DFT results

Cu2Ga2TeSe3 (space group C2) was studied in DFT-r2SCAN, where its E_f equals -0.50 eV/atom.
Within DFT-r2SCAN, Cr3Si4 (space group I4/mmm) is found to have an E_f of -0.19 eV/atom.
ReGa31Sb8As24 (space group R3m) was studied in DFT-r2SCAN, where its E_f equals -0.32 eV/atom.
InZr2Te4 (space group P-3m1) was studied in r2SCAN+rVV10, where its E_f equals -0.87 eV/atom.
Within r2SCAN+rVV10, ordered WTe0.5S1.5 (space group Imm2) is found to have an E_f of -0.67 eV/atom.
Within DFT-HSE06, Bi2Al4O9 (space group Pbam) is found to have an E_f of -2.50 eV/atom.
Within DFT-r2SCAN, PtIrO4 (space group Cmmm) is found to have an E_f of -0.76 eV/atom.
vanadium tetraphosphide (VP4) (space group C2/c) was studied in HSEsol, where its E_f equals -0.55 eV/atom.
Within DFT-r2SCAN, θ-CuAl2 (space group I4/mcm) is found to have an E_f of -0.16 eV/atom. As measured, it has a formation enthalpy of -40.2 kJ/mol (θ).
Within r2SCAN+rVV10, C2N2 (space group Pbca) is found to have an E_f of 0.72 eV/atom.
Y2Ag7 (space group Cmcm) was studied in DFT-r2SCAN, where its E_f equals -0.22 eV/atom.
Within PBE0, Ca7LaF16 (space group Fm-3m) is found to have an E_f of -4.00 eV/atom.
TlGaS (space group P31m) was studied in r2SCAN+rVV10, where its E_f equals -0.36 eV/atom.
Within r2SCAN+rVV10, LaSi2P6 (space group Cmc2_1) is found to have an E_f of -0.57 eV/atom.
UPt2Ga (space group P6_3/mmc) was studied in DFT-r2SCAN, where its E_f equals -0.89 eV/atom.
Within r2SCAN+U, nickel stannate (NiSnO3) (space group R-3) is found to have an E_f of -1.62 eV/atom.
La3AgSiS7 (space group P6_3) was studied in r2SCAN+rVV10, where its E_f equals -1.88 eV/atom.
Within DFT-r2SCAN, InGaAl2O6 (space group Cm) is found to have an E_f of -2.58 eV/atom.
CsTbW2O8 (space group C2/c) was studied in DFT-r2SCAN, where its E_f equals -2.76 eV/atom.
Within DFT-HSE06, AgCu7In8S16 (space group I-4) is found to have an E_f of -0.62 eV/atom.
CdBe15Te8S8 (space group C2) was studied in r2SCANh, where its E_f equals -0.77 eV/atom.
CdGaON (space group Pca2_1) was studied in DFT-HSE06, where its E_f equals -0.80 eV/atom.
Within r2SCAN+rVV10, BaCd2Sb2 (space group P-3m1) is found to have an E_f of -0.68 eV/atom.
Fe3Al2Ge (space group P6_3/mmc) was studied in DFT-r2SCAN, where its E_f equals -0.14 eV/atom.